crystal; symmetry; theory; calculated bandgap [eV]
rhombohedral HfZrVS₆; R3, no. 146; rev-vdW-DF2; 0.00